An ultrathin sheet of CuO (uniaxially strained in-plane by +2.4%, normal to a shortest lattice vector, remaining dimensions unchanged) was studied in DFT (LDA) (remark: doubtful), where its energy relative to the unstrained structure equals 7.279 meV atom⁻¹. An ultrathin sheet of IIn (biaxially strained in plane by -0.8%) was studied in PET-OMAD-S (machine-learned potential), where its energy relative to the unstrained structure equals 0.707 meV atom⁻¹ and its average in-plane stress σ_2D (+ tensile, − compressive) equals -0.254 N/m. Within MACE-MPA-0+D3(BJ) (machine-learned potential), CsNiCl3 (space group P63/mmc) (+2.4% uniaxial strain along [0001], other dimensions held) is found to have an energy relative to the unstrained structure of 2.521 meV atom⁻¹ and a σ (uniaxial, tension positive) of 1.248 GPa. Ba2Cu2PSb (space group P-6m2) (+3% biaxial strain in the (0001) plane) was studied in DFT (PBEsol), where its energy relative to the unstrained structure equals 13.59 meV atom⁻¹ and its avg. in-plane stress (+ = tension) equals 2.843 GPa. 8H-SiC (space group P63mc) (+0.5% uniaxial strain along [1-100]) was studied in PET-OMAD-S (machine-learned potential), where its energy relative to the unstrained structure equals 0.374 meV atom⁻¹ and its σ (uniaxial, tension positive) equals 2.244 GPa. InSb (+1.6% axial strain in the [111] direction) was studied in DFT (PBEsol), where its energy relative to the unstrained structure equals 1.796 meV atom⁻¹ and its σ (uniaxial, tension positive) equals 1.065 GPa. Within rVV10, CaSSrTe (space group R3m) (+2% axial strain in the [0001] direction) is found to have an energy relative to the unstrained structure of 2.121 meV atom⁻¹ and a σ (uniaxial, tension positive) of 1.173 GPa. Ge3N8Si3 (space group C2) (-1.2% (010) biaxial strain) was studied in SevenNet-l3i5 (machine-learned potential), where its energy relative to the unstrained structure equals 2.810 meV atom⁻¹ and its avg. in-plane stress (+ = tension) equals -3.520 GPa. CdMgTe2 (space group P3m1) (-1.5% (0001) biaxial strain) was studied in PET-MAD-S 1.6 (machine-learned potential), where its energy relative to the unstrained structure equals 3.163 meV atom⁻¹ and its avg. in-plane stress (+ = tension) equals -0.942 GPa. Within MACE-MPA-0 (machine-learned potential), fluorite-type CoSi2 (+3% axial strain in the [110] direction) is found to have an energy relative to the unstrained structure of 7.146 meV atom⁻¹ and a σ (uniaxial, tension positive) of 5.884 GPa. MgO2Zn (space group P4/mmm) (+2% (001) biaxial strain) was studied in WC, where its energy relative to the unstrained structure equals 5.953 meV atom⁻¹ and its avg. in-plane stress (+ = tension) equals 4.942 GPa. Within DFT (PBE), HfZrO4 (space group Cmmm) (-1.5% biaxial strain in the (001) plane) is found to have an energy relative to the unstrained structure of 6.453 meV atom⁻¹ and an avg. in-plane stress (+ = tension) of -5.269 GPa.